{"formula": "amorphous indium gallium zinc oxide with an atomic ratio of In:Ga:Zn = 2:3:1", "case": "O atom (bonded to 1 In, 1 Ga and 2 Zn; 3.64 Å from the defect) at an O vacancy (charge +2; the missing O was bonded to 2 Ga and 1 Zn; nearest metals Zn at 1.6 Å, Ga at 2.4 Å, Ga at 2.7 Å, Zn at 3.5 Å and Ga at 3.5 Å)", "xc": "DFT-r2SCAN", "remark": "not checked against measurements; a learned potential made the glass; without the cell's charged background, about 0.2 eV higher per unit of positive charge; with the core hole its sign may differ", "initial-state O 1s core-level binding energy shift relative to the O average in the defect-free film [eV]": -0.38, "initial-state O 1s core-level binding energy shift relative to the same atom in the defect-free structure [eV]": -0.39}
{"formula": "monoclinic HfO2", "sg": "P21/c", "case": "vacancy of Hf, charge -1, spin 1/2, about C1 symmetry, nucleus: Hf with 7 O at 2.04 to 2.36 Å, 3.3 Å from the atom with the most spin", "xc": "DFT-HSE06", "remark": "the state is in doubt; the isotropic part lacks core polarization", "¹⁷⁷Hf A-tensor eigenvalue of smallest magnitude [MHz]": -3.44, "intermediate-magnitude principal value of the ¹⁷⁷Hf hyperfine tensor [MHz]": -3.76, "¹⁷⁷Hf A-tensor eigenvalue of largest magnitude [MHz]": -4.00}